r²SCAN with semicore states predicts that an O atom (bonded to 2 In and 1 Zn at 2.02 to 2.18 Å) in indium zinc oxide (amorphous, 1 In per 2 Zn) (defect-free, quenched sample 5) (remark: such values missed their lab check; a learned potential made the glass) has a ¹⁷O quadrupolar coupling constant C_Q of 1.85 MHz.